Calculated properties

At the r2SCAN+rVV10 level, the Au$_7$Cs$_3$(1$\bar{2}$0) surface (space group P$\bar{1}$, No. 2) shows a surface energy of 0.55 J/m².
According to r2SCAN+rVV10, the Be$_3$MgSe$_4$(331) surface (space group P$\bar{4}$3m, No. 215) (remark: may be polar) has a surface energy of 0.81 J/m².
At the r²SCAN level, the AlZnON(010) surface (space group Pmc2$_1$, No. 26) shows a surface energy of 1.75 J/m².
According to r²SCAN, the Si$_5$As$_2$(20$\bar{1}$) surface (space group C2/m, No. 12) has a surface energy of 0.74 J/m².
At the r²SCAN level, the Ac$_3$C$_4$(110) surface (space group Cmmm, No. 65) shows a surface energy of 0.75 J/m².
At the r²SCAN level, the Re$_2$W$_2$Ca$_4$Sr$_7$O$_{24}$(001) surface (space group I4$_1$/a, No. 88) shows a surface energy of 1.74 J/m².
According to r2SCAN+rVV10, the Ga$_4$GeSe$_4$(210) surface (space group I$\bar{4}$, No. 82) has a surface energy of 0.69 J/m².
At the r²SCAN level, the MoZnN$_2$(20$\bar{2}$1) surface (space group P6$_3$mc, No. 186) (remark: may be polar) shows a surface energy of 2.08 J/m².
According to r²SCAN, the (111) surface of InGa3N4 (space group I-42m) (remark: may be polar) has a surface energy of 2.34 J/m².
According to r²SCAN, the orthorhombic perovskite NbSrO$_3$(010) surface has a surface energy of 1.31 J/m².
According to r2SCAN+rVV10, the gamma-copper(I) iodide(110) surface has a surface energy of 0.27 J/m².
According to r2SCAN+rVV10, the Sn$_3$As$_4$(100) surface (space group P$\bar{4}$3m, No. 215) has a surface energy of 0.58 J/m².
According to r²SCAN, the ReV$_2$H(103) surface (space group I$\bar{4}$m2, No. 119) has a surface energy of 2.62 J/m².
At the r²SCAN level, the D0a AlCu$_3$(021) surface shows a surface energy of 1.48 J/m².
According to r²SCAN, the PdScHo(013) surface (space group Pnma, No. 62) has a surface energy of 1.38 J/m².
According to r²SCAN, the Al$_4$PtPd$_3$(101) surface (space group I4/mmm, No. 139) has a surface energy of 1.45 J/m².